compound  space group  case  theory  result
Sc3Pt2Al  Immm  (100) surface, 3.5 Å thick layer  DFT (LDA)  WF 3.20 eV
Ti3VC2N2  P4/mmm  -  TM  density of electronic states g(E) within roughly 0.4 eV on either side of the Fermi level 0.434 states/eV per atom